With MS-B86bl, we obtain for Ta<sub>4</sub>Nb<sub>4</sub>Mo (I4/mmm) a density of states within about 0.2 eV of the Fermi level of 1.204 states/eV per atom.
With r2SCAN meta-GGA, we obtain for Pt<sub>4</sub>AgPdGe<sub>2</sub> (Cm) a density of states within about 0.2 eV of the Fermi level of 0.353 states/eV per atom.
Calculations on TiMo<sub>2</sub> (Fd-3m) with r2SCAN meta-GGA yield a density of states within about 0.2 eV of the Fermi level of 0.528 states/eV per atom.
Calculations on Co3Pd2Fe3 (P3m1) with r2SCAN+rVV10 yield a density of states within about 0.2 eV of the Fermi level of 0.705 states/eV per atom, a spin polarisation near the Fermi level of -61.31 %, a largest spin moment on one atom of 3.082 μB and an orbital moment of the most magnetic element of 0.060 μB.
Calculations on NbWMo (C2/m) (at 16 GPa) with DFT-LDA yield a density of states within about 0.2 eV of the Fermi level of 0.469 states/eV per atom.
With rev-vdW-DF2, we obtain for MAX-phase niobium gallium carbide (+1.6% uniaxial strain along [11-20]) a density of states within about 0.2 eV of the Fermi level of 0.446 states/eV per atom.
Calculations on Sc<sub>3</sub>Ni<sub>2</sub>Hg (P4/mmm) with HSE06 hybrid DFT yield a density of states within about 0.2 eV of the Fermi level of 0.527 states/eV per atom.
Calculations on ScNiAl<sub>2</sub> (Cmcm) (+2.4% uniaxial strain along [100]) with N12 yield a density of states within about 0.2 eV of the Fermi level of 0.491 states/eV per atom.
With HSE06 hybrid DFT, we obtain for Hf<sub>2</sub>W (C2/m) a density of states within about 0.2 eV of the Fermi level of 0.578 states/eV per atom.
Calculations on Y<sub>3</sub>Ni<sub>2</sub>AgAl<sub>3</sub> (P-62m) with r2SCAN meta-GGA yield a density of states within about 0.2 eV of the Fermi level of 0.675 states/eV per atom.
Calculations on Ca2Ni4AgBi3 (P-4m2) (on the lattice of Ca2Ni4AgSb3) with HSE06 hybrid DFT (remark: doubtful) yield a density of states within about 0.2 eV of the Fermi level of 0.390 states/eV per atom.
With DFT-LDA, we obtain for Nb<sub>8</sub>Re (I4/mmm) a density of states within about 0.2 eV of the Fermi level of 1.153 states/eV per atom.
With vdW-DF-C09, we obtain for Sc3CoCu2 (P4/mmm) a density of states within about 0.2 eV of the Fermi level of 0.733 states/eV per atom and a largest spin moment on one atom of 0.447 μB.
With r2SCAN meta-GGA, we obtain for MgNb2B6 (P6/mmm) a density of states within about 0.2 eV of the Fermi level of 0.152 states/eV per atom.
Calculations on TaRh<sub>2</sub>Al (P4/mmm) (-3% uniaxial strain along [110], other dimensions held) with optB88-vdW yield a density of states within about 0.2 eV of the Fermi level of 0.484 states/eV per atom and a mean Fermi velocity of 6.187 10⁵ m/s.
Calculations on Nb2CSe2 (R-3m) (-1% biaxial strain in the (0001) plane) with DFT-LDA (remark: doubtful: the average over energy may be far from the value at the Fermi level itself, and can even change the other way) yield a density of states within about 0.2 eV of the Fermi level of 0.220 states/eV per atom.
With r2SCAN+D3(BJ), we obtain for 3R-tantalum disulphide (+1% uniaxial strain along [1-100]) a density of states within about 0.2 eV of the Fermi level of 0.754 states/eV per atom, a mean Fermi velocity of 2.666 10⁵ m/s, an energy relative to the unstrained cell of 1.100 meV/atom and a uniaxial stress, positive in tension of 1.844 GPa.
With r2SCAN meta-GGA, we obtain for AuInSn (P4mm) (at 4 GPa) a density of states within about 0.2 eV of the Fermi level of 0.391 states/eV per atom.
Calculations on Sc<sub>5</sub>AlTe<sub>4</sub> (I4/m) (at 0.5 GPa) with HSE06 hybrid DFT yield a density of states within about 0.2 eV of the Fermi level of 0.357 states/eV per atom.
With SCAN, we obtain for TiTaO<sub>4</sub> (I-4m2) a density of states within about 0.2 eV of the Fermi level of 0.340 states/eV per atom, a spin polarisation near the Fermi level of 80.49 % and a largest spin moment on one atom of 0.667 μB.
Calculations on PdNi<sub>3</sub>B<sub>2</sub> (Fmm2) (+2% uniaxial strain along [100]) with DFT-LDA yield a density of states within about 0.2 eV of the Fermi level of 0.556 states/eV per atom.
With r2SCAN meta-GGA, we obtain for Au<sub>2</sub>CuIn (Fm-3m) a density of states within about 0.2 eV of the Fermi level of 0.252 states/eV per atom and a mean Fermi velocity of 13.94 10⁵ m/s.
Calculations on Eu2Co3RuSi4 (C222) (+3% uniaxial strain along [010], other dimensions held) with DFT (PBEsol) yield a density of states within about 0.2 eV of the Fermi level of 1.183 states/eV per atom, a spin polarisation near the Fermi level of 63.39 %, a largest spin moment on one atom of 6.628 μB, an energy relative to the unstrained cell of 6.935 meV/atom and a uniaxial stress, positive in tension of 4.612 GPa.
With BLYP, we obtain for Cu3AlS4 (I-42m) (remark: doubtful: the average over energy may be far from the value at the Fermi level itself, and can even change the other way) a density of states within about 0.2 eV of the Fermi level of 0.693 states/eV per atom.
With PBEsol+SOC, we obtain for ScMnCu<sub>2</sub> (P4/mmm) a density of states within about 0.2 eV of the Fermi level of 0.789 states/eV per atom, a largest spin moment on one atom of 2.540 μB and a largest orbital moment on one atom, in size of 0.031 μB.
Calculations on Ta<sub>5</sub>V<sub>4</sub>Co (P4/mmm) with OFR2 yield a density of states within about 0.2 eV of the Fermi level of 1.301 states/eV per atom.
Calculations on MgLaNi<sub>2</sub>Sb<sub>2</sub> (P-3m1) with AM05 yield a density of states within about 0.2 eV of the Fermi level of 0.534 states/eV per atom.
Calculations on WNbPt2 (Cmmm) with BLYP yield a density of states within about 0.2 eV of the Fermi level of 0.812 states/eV per atom and a mean Fermi velocity of 3.908 10⁵ m/s.
With HSE06 hybrid DFT, we obtain for Zn<sub>6</sub>NSbBi<sub>2</sub> (Fm-3m) (remark: doubtful) a density of states within about 0.2 eV of the Fermi level of 0.291 states/eV per atom.
Calculations on PbSiP<sub>2</sub> (P3m1) (-4.5% biaxial strain in the (0001) plane) with DFT-LDA yield a density of states within about 0.2 eV of the Fermi level of 0.318 states/eV per atom and a mean Fermi velocity of 3.556 10⁵ m/s.
With r2SCAN+SOC, we obtain for TiTe3 (P21/m) a density of states within about 0.2 eV of the Fermi level of 0.338 states/eV per atom.
Calculations on SrAuAg (C2/m) with r2SCAN meta-GGA yield a density of states within about 0.2 eV of the Fermi level of 0.305 states/eV per atom.